La2CoHfO6 [P2_1/c, no. 14]
functional: r²SCAN+U
E_f: -3.36 eV/atom

ScAl2Ge [I4/mmm, no. 139]
functional: r2SCAN meta-GGA
E_f: -0.44 eV/atom

Ti6PdAu [Pm-3, no. 200]
functional: DFT (PBEsol)
E_f: -0.38 eV/atom

TlAgSe2 [Cmcm, no. 63]
functional: r2SCAN meta-GGA
E_f: -0.10 eV/atom

KNaNb2Te4 [P-3m1]
functional: r²SCAN+rVV10
E_f: -0.78 eV/atom

chalcopyrite MgSiAs2 [I-42d]
functional: r2SCAN meta-GGA
E_f: -0.42 eV/atom

BeGeN2 [P2_1, no. 4]
functional: HSE06 hybrid DFT
E_f: -0.69 eV/atom

CdInPTe [R3m, no. 160]
functional: r²SCAN+rVV10
E_f: -0.37 eV/atom

TlCa6La5Ga18O6S36 [P1, no. 1]
functional: HSE06 hybrid DFT
E_f: -1.51 eV/atom

CaYGe2 [C2/m, no. 12]
functional: r2SCAN meta-GGA
E_f: -0.82 eV/atom

CsIr4GaAl2Ge [P4/nmm, no. 129]
functional: r²SCAN+rVV10
E_f: -0.63 eV/atom

Ca15Sn(CN2)16 [R-3m, no. 166]
functional: B3LYP
E_f: -0.91 eV/atom

Sc2CoNi2Si [Amm2, no. 38]
functional: r2SCAN meta-GGA
E_f: -0.66 eV/atom

LiNi2ScO4 [Cmmm]
functional: r²SCAN+U+rVV10
E_f: -2.24 eV/atom

Sc5Pd4Pt5ZnSn4 [P3m1, no. 156]
functional: r2SCAN meta-GGA
E_f: -0.92 eV/atom

Tl3BaCdTa3O14 [R-3m, no. 166]
functional: r²SCAN+rVV10
E_f: -2.25 eV/atom